Task: estimate the r2SCAN result for ZnHgCd2Te4 in P3m1 (P3m1 site ordering, fraction of unlike pairs = 30%).
Answer: hole mass (harmonic mean over directions) 0.162 m_e and energy relative to the P3m1 order with 20% unlike pairs 0.381 meV/atom

Q: What does r2SCAN give for Pb2HfSnO6 in P4/mmm (at 5 GPa) (remark: doubtful)?
A: The hole mass (harmonic mean over directions) is 0.524 m_e.

Q: What does AM05 give for ZrSiC2 in P3m1?
A: The hole mass (harmonic mean over directions) is 0.614 m_e.

Q: What does r2SCAN give for Sc2Y3B3N8 in Pm (remark: doubtful)?
A: The hole mass (harmonic mean over directions) is 1.290 m_e.

Q: What does PW91 give for TiGeO4 in Pmmm (+2% [100] uniaxial strain, lateral dimensions fixed)?
A: The hole mass (harmonic mean over directions) is 1.743 m_e.

Q: What does r²SCAN+rVV10 give for defect chalcopyrite Al2CdTe4 (biaxial ε_∥ = +1.5%, (001) plane)?
A: The hole mass (harmonic mean over directions) is 0.317 m_e.

Q: What does PBEsol give for yttrium orthotantalate (YTaO4) in P-4m2 (at p = 4.5 GPa)?
A: The hole mass (harmonic mean over directions) is 1.311 m_e.

Q: What does RPBE give for Al3In2P2As3 in R3m (biaxial ε_∥ = -1%, (11-20) plane)?
A: The hole mass (harmonic mean over directions) is 0.227 m_e, the energy relative to the unstrained cell is 1.986 meV/atom and the mean in-plane stress, positive in tension is -1.312 GPa.

Task: estimate the TPSS result for AlYSc2O6 in P-6m2 (remark: doubtful).
Answer: hole mass (harmonic mean over directions) 2.589 m_e

Task: estimate the GFN1-xTB (tight binding) result for Ti3HfO8 in Cmmm (biaxial ε_∥ = +0.75%, (010) plane).
Answer: hole mass (harmonic mean over directions) 0.789 m_e, energy relative to the unstrained cell 1.201 meV/atom and mean in-plane stress, positive in tension 2.642 GPa

Task: estimate the PBEsol result for Cd5SeTe4 in I-4 (under uniaxial strain of +4.5% in the [110] direction).
Answer: hole mass (harmonic mean over directions) 0.129 m_e, energy relative to the unstrained cell 6.807 meV/atom and uniaxial stress, positive in tension 1.566 GPa

Q: What does PBE give for lead zirconate titanate 50/50 (Pb2ZrTiO6) in I4mm?
A: The hole mass (harmonic mean over directions) is 0.522 m_e.

Task: estimate the mBJ result for Mg2CdZnSe4 in P4mm.
Answer: hole mass (harmonic mean over directions) 0.506 m_e

Task: estimate the r²SCAN+D4 result for Al2PAs in R3m.
Answer: hole mass (harmonic mean over directions) 0.309 m_e

Task: estimate the PBEsol+U result for ZnLi6O4 in P4_2/nmc.
Answer: hole mass (harmonic mean over directions) 1.742 m_e

Q: What does PBEsol give for Ti3SiO8 in Cmmm (+3.6% shear strain between [010] and [100])?
A: The hole mass (harmonic mean over directions) is 2.686 m_e, the energy relative to the unstrained cell is 2.151 meV/atom and the shear stress is 2.009 GPa.